Simulation summary

Task: estimate the r²SCAN+rVV10//rev-vdW-DF2 result for the surface reaction Zn(C2H5)Cl_ads → Zn(C2H5)_ads + Cl_ads on single-crystal Rh(111) (remark: the same calculation in rev-vdW-DF2 missed its lab check; no saddle, as the path falls straight to the products; the slab's lower magnetic state isn't used; a reactant or product has no intact minimum).
Answer: highest energy on the proposed pathway, relative to the vapour-phase reactant -2.14 eV

Task: estimate the optB88-vdW//rev-vdW-DF2 result for the reaction SiH2Cl2* → SiHCl2* + H* on Ru(0001) (remark: the same calculation in rev-vdW-DF2 missed its lab check; it probably has a faster way to split; no saddle, as the path falls straight to the products; a reactant or product has no intact minimum).
Answer: highest energy on the proposed pathway, relative to the vapour-phase reactant -0.52 eV